Mg<sub>3</sub>HfNi<sub>4</sub> in P4/mmm | r2SCAN | mean Bader atomic volume of magnesium: 5.6 Å³ | mean Bader atomic volume of hafnium: 13.4 Å³ | mean Bader atomic volume of nickel: 21.5 Å³
LiYZnP<sub>2</sub> in P3m1 | r2SCAN shifted to the HSE06 gap | calculated optical absorption onset relative to E<sub>g</sub>: 1.10 eV | optical absorption edge at 10 μm⁻¹ (direct transitions only): 2.29 eV | optical absorption coefficient for vertical transitions at a wavelength of 589 nm: 0.00 per μm | ideal solar cell efficiency η (thickness L = 0.5 μm, direct absorption): 7.5 %
LaPtCuGe<sub>2</sub> in I-4m2 | r2SCAN | unscreened Drude plasma frequency ħω_p: 5.19 eV | minimum unscreened ħω_p over polarizations: 4.62 eV | lowest plasmon energy: 14.40 eV | solar absorptance α<sub>s</sub> (opaque): 46 % | fraction of daylight transmitted by a 10-nm-thick film: 33 % | hyperbolic bandwidth: 0.00 eV
Sc10B2Cl15 in P-1 | r2SCAN | average Sc Bader charge: 1.67 e | average B Bader charge: -2.46 e | average Cl Bader charge: -0.78 e
Sc8Rh2Al in Imm2 | r2SCAN | mean Bader atomic volume of scandium: 13.9 Å³ | mean Bader atomic volume of rhodium: 40.2 Å³ | mean Bader atomic volume of aluminum: 38.6 Å³
Zr4TaZn5 in P4/mmm | r2SCAN | closest Ta–Zn contact distance: 2.75 Å | closest Zr–Zn contact distance: 2.87 Å
Sr<sub>4</sub>Mg<sub>3</sub> in I4/mmm | r2SCAN | Sr 4d PDOS at E<sub>F</sub> (states/eV/Sr atom): 1.03
Ti<sub>2</sub>Co<sub>3</sub>Sn in P-3m1 | r2SCAN | calculated E<sub>g</sub> (with SOC): 0.00 eV